Sc2InN3 (C2/m), +1.5% shear strain between [010] and [100] by MACE-MPA-0 (machine-learned potential) → energy relative to the unstrained cell 1.156 meV/atom, shear stress 2.066 GPa
monoclinic Sc3InGa2N6 (C2/m), C2/m order with 40% unlike pairs by PET-OMAD-S (machine-learned potential) → volume 10.8 Å³ per atom
orthorhombic TiSi (Cmmm), -1.6% uniaxial strain along [001] by DFT-LDA → volume 13.8 Å³ per atom
orthorhombic HfTi2VSe8 (Pmmm) by DFT (PBEsol) → net magnetic moment 0.09 μB per atom
Cu3Au-type Pt3Mn by PET-OMat-S (machine-learned potential) → lowest optical phonon at the zone centre (negative if imaginary) 112.4 cm⁻¹
tetragonal W2CoAl5 (P4/mmm), +1.5% uniaxial strain along [100] by DFT (PBEsol) → density of states within about 0.2 eV of the Fermi level 0.436 states/eV per atom, spin polarisation near the Fermi level -53.77 %, largest spin moment on one atom 1.263 μB, energy relative to the unstrained cell 1.437 meV/atom, uniaxial stress, positive in tension 2.192 GPa
tetragonal WAl3 (I4/mmm) by DFT (PBEsol) → volume 14.9 Å³ per atom
orthorhombic WGeSi (Fdd2) by DFT (PBEsol) → volume 14.2 Å³ per atom
orthorhombic ScHS2 (Cmc2_1), +1.5% biaxial strain in the (010) plane by PBE+D3(BJ) → volume 19.1 Å³ per atom
A15 Nb3Au, +1.5% uniaxial strain along [110] by DFT (PBEsol) → density of states within about 0.2 eV of the Fermi level 1.424 states/eV per atom, energy relative to the unstrained cell 1.495 meV/atom, uniaxial stress, positive in tension 2.177 GPa
β-Mn2V2O7 (C2/m) by r2SCAN meta-GGA → net magnetic moment 0.91 μB per atom
orthorhombic Co4HfTaGe4 (Cmmm) by MACE-MPA-0 (machine-learned potential) → shear modulus (Hill average) 55.86 GPa, Young's modulus (Hill average) 152.8 GPa, Poisson's ratio (Hill average) 0.367, longitudinal speed of sound in a polycrystal 5.063 km/s, transverse speed of sound in a polycrystal 2.318 km/s, elastic Debye temperature 321.6 K
tetragonal TiCuInAl (P4mm) by PET-OMat-S (machine-learned potential) → elastic constant C44 63.86 GPa, Poisson's ratio (Hill average) 0.283, longitudinal speed of sound in a polycrystal 5.139 km/s, transverse speed of sound in a polycrystal 2.827 km/s, elastic Debye temperature 369.3 K
orthorhombic Ag2Nb3S6Te (Amm2), +3% biaxial strain in the (001) plane by PET-OMAD-S (machine-learned potential) → volume 19.8 Å³ per atom
trigonal Nb4SSe7 (P3m1), -1% biaxial strain in the (0001) plane by PBE+D3(BJ) (remark: doubtful) → density of states within about 0.4 eV of the Fermi level 0.685 states/eV per atom
HfTi7Si7Ge (Pm), +4.5% biaxial strain in the (001) plane by r2SCAN meta-GGA → lattice constant a 6.885 Å, lattice constant b 3.827 Å, lattice constant c 9.844 Å, density 5.011 g/cm³, mean distance to the nearest neighbour 2.531 Å, shortest distance from Ge to its first shell of neighbours 2.528 Å
VSnS4, sheet by DFT (PBEsol) → lattice constant a 3.400 Å, lattice constant b 6.221 Å, mean distance to the nearest neighbour 2.395 Å, height between the outermost atoms 2.868 Å, shortest distance from S to its first shell of neighbours 2.355 Å, longest distance from S to its first shell of neighbours 2.582 Å
trigonal Cu2GaAlO4 (P-3m1), +1.2% biaxial strain in the (10-10) plane by B3LYP → computed smallest direct gap 4.352 eV
trigonal HfZr2CN2 (P3m1) by LAK → computed band gap 0.00 eV
monoclinic CdZnCl4 (C2/m) by PBE+D3(BJ) (remark: without LO-TO splitting) → highest zone-center phonon frequency 238 cm⁻¹
tetragonal ZnPbSe2 (P4mm), at 2 GPa by rVV10 → lattice constant a 5.103 Å, lattice constant c 3.910 Å, density 7.021 g/cm³, mean distance to the nearest neighbour 2.714 Å, mean distance from the Zn site to its 4 nearest neighbours 2.552 Å
tetragonal LaYAl2O6 (P4/mmm) by MACE-MPA-0+D3(BJ) (machine-learned potential) → volume 10.5 Å³ per atom
hexagonal SrVS3 (P6_3/mmc), on the lattice of BaVS3 by DFT (PBE) → mean distance to the nearest neighbour 2.581 Å, mean distance from the Sr site to its 12 nearest neighbours 3.415 Å
trigonal CoPtNiSi6 (P3m1) by r2SCAN meta-GGA → volume 13.7 Å³ per atom
tetragonal Sr2PbZrO6 (P4/mmm), on the lattice of Sr2TiZrO6 by DFT (PBE) → computed band gap 1.50 eV
orthorhombic ScTaNi2Ga2 (Pmc2_1) by r²SCAN+rVV10 → density of states within about 0.4 eV of the Fermi level 0.665 states/eV per atom
Cs2SiCl2F4 (I4/mmm), +1% biaxial strain in the (110) plane, other dimensions held by r2SCAN meta-GGA → computed band gap 6.17 eV
monoclinic HfSn3S8 (C2/m), +1.5% biaxial strain in the (100) plane by r²SCAN+D3(BJ) → mean electron effective mass 0.49 electron masses
monoclinic FeMoPPb (Pm) by revPBE (remark: doubtful: it includes the strain energy of another functional's geometry) → formation energy 0.07 eV per atom
YGe2InTe5 (P3m1), -1% biaxial strain in the (0001) plane by rev-vdW-DF2 → volume 29.7 Å³ per atom
triclinic Sn2Si7C (P1), -2.4% biaxial strain in the (001) plane by GFN1-xTB (tight binding) → volume 20.0 Å³ per atom
rhombohedral Zr2CN (R-3m), +1% biaxial strain in the (0001) plane by SevenNet-0 (machine-learned potential) → energy relative to the unstrained cell 3.118 meV/atom, mean in-plane stress, positive in tension 3.880 GPa